First-principles data

We ran PET-OMat-S (machine-learned potential) on Pt₂Cu₂Al (R3̄m) (remark: without LO-TO splitting) and found that its highest zone-center phonon frequency is 316 cm⁻¹. When Sr2RhCoSi2 (P-4m2) is calculated with PET-OMat-S (machine-learned potential) (remark: without LO-TO splitting), the highest zone-center phonon frequency is 386 cm⁻¹. We ran DFT-HSE06 on V₃NiN (Pm3̄m) (remark: without LO-TO splitting) and found that its highest zone-center phonon frequency is 812 cm⁻¹. We ran rev-vdW-DF2 on AuS₂Cl (C222₁) and found that its formation energy is -0.2 eV per atom. When CrRu₂Ir₆ (C2/m) is calculated with DFT-PBEsol, the computed band gap is 0.0 eV. When Rh3Ir (P63/mmc) is calculated with PBEsol+DMFT, the largest lasting moment of a d shell in the paramagnet is 0.147 μB, the largest instantaneous moment of a d shell is 1.312 μB and the mass enhancement of the quasiparticles is 1.166. We ran DFT-PBEsol on MnAu₅ (Pmmn) ((100)-plane biaxial strain: +2.4%) and found that its longest distance from Mn to its first shell of neighbours is 3.018 Å and its strain normal to the (100) plane is -3.758 %. We ran r2SCAN-L on Ca₂FePbO₆ (I4/m) (remark: not the ground state) and found that its density of states within about 0.2 eV of the Fermi level is 0.198 states/eV per atom, its spin polarisation near the Fermi level is -71.46 % and its largest spin moment on one atom is 1.846 μB.